| Crystal | Symmetry | System | Method | Remark | DOS within ~0.2 eV of EF [states/eV per atom] |
|---|---|---|---|---|---|
| Co2NiAl3 | P4/mmm | (101) surface, 10.7 Å film | PBEsol | - | 0.752 |
| InAg₂Mg₈(010) surface | Imm2, no. 44 | 14.2 Å film | HISS | doubtful | 0.360 |